r2SCAN+rVV10 run on triclinic C3H14F5N [P-1, No. 2] finished: mean Bader atomic volume of carbon = 9.5 Å^3, mean Bader atomic volume of hydrogen = 4.4 Å^3, mean Bader atomic volume of nitrogen = 8.3 Å^3, mean Bader atomic volume of fluorine = 17.8 Å^3
r2SCAN run on CaCuSn2 [Cmcm] finished: Cu–Sn nearest-neighbor distance = 2.71 Å, Ca–Cu nearest-neighbor distance = 3.16 Å
r2SCAN run on orthorhombic PdO2 (palladium oxide) [Pnnm, No. 58] finished: hole effective mass along [010] = 0.79 m_e, hole effective mass along c = 2.6 m_e, hole mass along the a-axis = 2.6 m_e
r2SCAN run on triclinic Ag2GeAsSe4 [P1, No. 1] finished: density of states at the Fermi level = 0.50 per eV per atom
r2SCAN+rVV10 run on orthorhombic Tl3PaPo4 [Cmmm, No. 65] finished: enthalpy of formation = -0.41 eV per atom
r2SCAN run on monoclinic IrAgCl2F4 [C2/m, No. 12] finished: mean Bader atomic volume of silver = 19.4 Å^3, mean Bader atomic volume of iridium = 12.0 Å^3, mean Bader atomic volume of chlorine = 24.6 Å^3, mean Bader atomic volume of fluorine = 13.9 Å^3
r2SCAN run on YbMnCoGe2 [I-4m2] finished: calculated energy band gap = 0.00 eV
r2SCAN run on orthorhombic intermetallic Sc6MnZn5 [Immm, No. 71] (remark: metallic, and in good metals electrons carry most of the heat) finished: Pugh's ratio B/G = 1.76, longitudinal wave velocity = 5.31 km s⁻¹, shear wave velocity = 3.02 km s⁻¹, Debye-averaged speed of sound = 3.36 km s⁻¹, Debye temperature = 376 K, minimum phonon thermal conductivity = 0.90 W m⁻¹ K⁻¹
r2SCAN run on LiZnVO4 [Imma] finished: n-type DOS effective mass = 11 m_e, effective density of states in the conduction band at room temperature = 8.7e+20 per cm³, energy separation to the next conduction band = 0.00 eV, hole mass = 1.6 m_e, m*_DOS,h = 1.5 m_e, NV (300 K) = 4.8e+19 per cm³
r2SCAN run on MgInSi [P21/m] finished: ħω_p = 4.92 eV, r.m.s. Fermi speed = 8.77 ×10⁵ m/s, ρ0λ product = 19.8 ×10⁻¹⁶ Ω m², ωp,min = 2.44 eV, maximum plasma energy ħω_p = 5.89 eV, product of bulk resistivity and mean free path (ρ0λ) along the optimal axis = 13.9 ×10⁻¹⁶ Ω m²
r2SCAN+rVV10 run on monoclinic RbTlBeBr4 (rubidium thallium beryllium bromide) [P21/m, No. 11] finished: mean atomic volume = 30.9 Å3/atom
r2SCAN+rVV10 run on triclinic C11H8BrNO3 [P-1, No. 2] finished: incompressibility = 14 GPa